r2SCAN+U predicts that orthorhombic PdTa<sub>12</sub>Mo<sub>11</sub>O<sub>48</sub> in No. 69 has a volume of 12 Å³/atom. r2SCAN meta-GGA predicts that the tetragonal Hf<sub>9</sub>Pd<sub>4</sub>Au(107) surface in No. 123 has a work function of 4.0 eV. r2SCAN meta-GGA gives NaLi17O9 in Imm2 a density of 2.10 g/cm³, an energy above competing phases of 29 meV/atom and a cohesive energy of 3.90 eV/atom. r2SCAN meta-GGA predicts that orthorhombic HfFeAl in No. 63 has a volume of 16 Å³/atom. r2SCAN meta-GGA gives orthorhombic Y<sub>2</sub>ThNi<sub>2</sub> in No. 58 a largest atomic moment of 0.11 μB, a magnetisation of 0.08 T, a size of the spin polarisation at Fermi level of 25 % and a lead of parallel spins over the best other order of 17 meV per magnetic atom. r2SCAN meta-GGA gives TlAgMgCdSe4 in Pc a density of 5.59 g/cm³, an energy above competing phases of 16 meV/atom and a cohesive energy of 2.90 eV/atom. r2SCAN meta-GGA predicts that ScCo4Si2 in P42/mnm has an energy of formation of -0.5 eV/atom. r2SCAN+rVV10 gives monoclinic Sr<sub>2</sub>Ir<sub>3</sub>O<sub>8</sub> in No. 12 an elongation of the equilibrium shape of 1.17, a flatness of the equilibrium shape of 1.17, a share of the equilibrium shape on its main form of face of 29 %, a mean surface energy of the equilibrium shape of 1.18 J/m², a formation energy of a 5 nm particle of -1.504 eV per atom and a sphericity of the equilibrium shape of 0.92. r2SCAN meta-GGA predicts that the cubic Y<sub>2</sub>AgGa(211) surface in No. 225 has a surface energy of 1.2 J/m2. r2SCAN+rVV10 predicts that tetragonal CsNa<sub>2</sub>TaP<sub>8</sub> in No. 126 has an energy of formation of -0.4 eV/atom. r2SCAN+rVV10 gives tetragonal LiMg<sub>2</sub>InTe<sub>4</sub> in No. 121 a density of 4.27 g/cm³, an energy above competing phases of 3 meV/atom and a cohesive energy of 3.12 eV/atom. HSE06 hybrid DFT predicts that triclinic TlHf<sub>3</sub>V<sub>8</sub>O<sub>24</sub> in No. 1 has an energy of formation of -2.7 eV/atom. r2SCAN meta-GGA predicts that tetragonal Al<sub>2</sub>VO<sub>4</sub> in No. 91 has a largest atomic moment of 2.04 μB, a magnetisation of 0.00 T and a lead of parallel spins over the best other order of -313 meV per magnetic atom. r2SCAN meta-GGA gives triclinic GdAg<sub>7</sub>NbV<sub>7</sub>O<sub>8</sub>F<sub>32</sub> in No. 1 a density of 4.73 g/cm³, a cohesive energy of 4.69 eV/atom and a states at Fermi level of 0.24 per eV per atom. HSE06 hybrid DFT predicts that Ag2PbAl2Sn3S8 in P21 has a computed band gap of 2.4 eV. r2SCAN meta-GGA predicts that a neutral O vacancy in Cu2Nb3O10 in P21/c has a change of the net moment by a vacancy of -4 μB.